At the r2SCAN on r2SCAN+rVV10 geometries level, a C atom (bonded to 3 H and In; one of 3 alike) of intact adsorbed InMe3 on SiO2(101) (α-cristobalite, single SiOH: 4.9 nm⁻²) (areal coverage of 0.61 per square nanometer) shows a Bader charge of C (ground state) of -0.34 e, a Bader charge of C (with the core hole, counting its charge) of -1.19 e, an adsorbate's gain of Bader electrons with the core hole (which overstates the charge transfer) of 0.07 and a range of the initial-state C 1s shifts over the like atoms (highest less lowest) of 0.10 eV. At the r2SCAN on r2SCAN+rVV10 geometries level, a C atom (bonded to 3 H and C; one of 4 alike) of intact adsorbed SiH3(NiPr2) on amorphous Al2O3 with 7.2 F per nm² (coverage 0.90 per nm²) (remark: one small patch, and a learned potential made the glass; the surface is metastable, as it has a lower form; a bond of the surface opens) shows a Bader charge of C (ground state) of 0.04 e, a Bader charge of C (with the core hole, counting its charge) of -1.09 e, an adsorbate's gain of Bader electrons with the core hole (which overstates the charge transfer) of 0.07 and a range of the initial-state C 1s shifts over the like atoms (highest less lowest) of 0.25 eV. At the r2SCAN on r2SCAN+rVV10 geometries level, a C atom (in C8H13Pt; bonded to H and 2 C, and to 2 Mo of the surface) of the adsorbed product of the step Pt(MeCp)Me3 → Pt(MeCp)Me2* + Me* on adsorbate-free Mo (110) facet (areal coverage of 0.89 per square nanometer) (remark: the product may have lower forms) shows a Bader charge of C (ground state) of -0.34 e, a Bader charge of C (with the core hole, counting its charge) of -1.16 e and an adsorbate's gain of Bader electrons with the core hole (which overstates the charge transfer) of 0.85. According to r2SCAN on r2SCAN+rVV10 geometries, a C atom (bonded to 2 H, C and Al, and to Ni of the surface) of intact adsorbed AlEt3 on clean NiSi(010) surface (indexed in Pnma with b as the shortest axis) (areal coverage of 0.89 per square nanometer) (remark: the thin slab distorts; the surface is metastable, as it has a lower form; at best metastable, as a reacted form is lower) has a Bader charge of C (ground state) of -0.48 e, a Bader charge of C (with the core hole, counting its charge) of -1.23 e and an adsorbate's gain of Bader electrons with the core hole (which overstates the charge transfer) of 0.55.